First-principles data

As measured, Ta (Im-3m) has a mean surface energy of 2.5 J/m² (at the melting point). We ran spline MEAM (force field) on the (110) surface plane of body-centered cubic Ta (d_slab = 11.6 Å) and found that its surface formation energy is 2.75 J m⁻².
We ran r²SCAN on the (11-20) surface plane of TiAl4 in R-3m, No. 166 (d_slab = 8.8 Å) and found that its surface formation energy is 1.32 J m⁻².
When the (010) surface plane of ordered Sn0.5Ge0.5O2 in P21212, No. 18 (d_slab = 5.1 Å) is calculated with PBE+D3(BJ) (remark: doubtful: it includes the strain energy of another functional's geometry), the surface formation energy is 1.45 J m⁻².
Experimentally, Ag (phase not stated) has a mean surface energy of 1.12 J/m² (at melting point). When the (0001) surface plane of Ag in R-3m, No. 166 (d_slab = 21.8 Å) is calculated with GGA-PBEsol (remark: doubtful: it includes the strain energy of another functional's geometry), the surface formation energy is 0.98 J m⁻².